First-principles data

[LAK] RhCa2Si (Amm2): calculated bandgap = 0.00 eV